Computed values

Sc3CoAl (space group P63/mmc) was studied in MACE-MPA-0 (machine-learned potential) (remark: without LO-TO splitting), where its highest Γ-point phonon frequency equals 275 cm^-1.

Within r2SCAN meta-GGA, Mo4Nb (space group I4/m) is found to have a density of electronic states g(E) within roughly 0.2 eV on either side of the Fermi level of 0.482 states/eV per atom.

Cu3Sc3SiSe8 (space group P-4) was studied in LC-ωPBE, where its computed E_g (direct) equals 7.734 eV.

ZrV2SnSe8 (space group P-3m1) (spins alternating (0001) planes) was studied in DFT-LDA (remark: doubtful: it includes the strain energy of another functional's geometry), where its total energy referenced to the ferromagnetically initialised calculation equals -0.27 meV per V atom.

Within PET-OMat-S (machine-learned potential), ordered Ta0.5Nb0.5Co2Mo (space group P-4m2) ((001)-plane biaxial strain: +0.5%) is found to have an E_strain of 0.347 meV atom⁻¹ and an average in-plane normal stress (+ tensile, − compressive) of 0.823 GPa.

PtNi (space group P213) was studied in r2SCAN+rVV10, where its mean atomic volume equals 13 Å³/atom.

Within BLYP, ordered SrPdSi0.5Ge2.5 (space group Amm2) is found to have a density of electronic states g(E) within roughly 0.2 eV on either side of the Fermi level of 0.362 states/eV per atom.

Within PET-OMat-S (machine-learned potential), MnCuSn (space group Pnma) is found to have a Θ_D (elastic) of 228.7 K.